- NbPd<sub>3</sub>Te<sub>3</sub> (space group Amm2, no. 38): r2SCAN+rVV10 cell volume per atom 21.7 Å³ per atom
- Mn<sub>2</sub>Al<sub>9</sub> (space group C2/m, no. 12): DFT (r2SCAN) enthalpy of formation -0.14 eV/atom
- Cs<sub>2</sub>SbBr<sub>6</sub> (1 1 1) (space group Fm-3m, no. 225): DFT (r2SCAN) specific surface energy 0.08 J/m^2
- Mn<sub>2</sub>WO<sub>5</sub> (space group P-1, no. 2): r2SCAN+U cell volume per atom 11.6 Å³ per atom